Calculations on double perovskite O<sub>6</sub>SbScSr<sub>2</sub> in P2<sub>1</sub>/c, monoclinic with r2SCAN meta-GGA yield a lattice thermal conductivity in its best direction at 300 K by the Boltzmann equation in r2SCAN of 3.79 W/(m K).
Calculations on GaLiSTe in Pna2<sub>1</sub>, orthorhombic (temperature: 300) with r2SCAN+rVV10 yield a lattice thermal conductivity in its best direction at 300 K by the Boltzmann equation in r2SCAN of 5.66 W/(m K), a mean lattice thermal conductivity with one isotope of each element at 300 K by the Boltzmann equation in r2SCAN of 5.18 W/(m K), a share of the heat-carrying phonons' scattering that is by four-phonon collisions at 300 K by the Boltzmann equation in r2SCAN of 10.0 %, a free path beyond which half of the heat is carried at 300 K by the Boltzmann equation in r2SCAN of 93.2 nm, a lattice thermal conductivity along a at 300 K by the Boltzmann equation in r2SCAN of 5.66 W/(m K) and a lattice thermal conductivity along b at 300 K by the Boltzmann equation in r2SCAN of 4.35 W/(m K).
Calculations on AsBa<sub>3</sub>P<sub>2</sub> in P-62m, hexagonal with r2SCAN+rVV10 yield a lattice thermal conductivity in its best direction at 300 K by the Boltzmann equation in r2SCAN of 1.91 W/(m K).
Calculations on CdSiAsP in I212121 with r2SCAN+rVV10 yield a lattice thermal conductivity in its best direction at 300 K by the Boltzmann equation in r2SCAN of 9.14 W/(m K).